DFT results

Task: estimate the r2SCAN result for RbErTe₂ (R3̄m).
Answer: magnetic moment per atom 0.72 μB per atom

Task: estimate the N12 result for SrRhF₆ (R3̄).
Answer: magnetic moment per atom 0.12 μB per atom